Simulation summary

According to PBEsol, orthorhombic CsRb<sub>3</sub>Ca<sub>2</sub>H<sub>8</sub> [Amm2] has a formation energy of -0.4 eV/atom.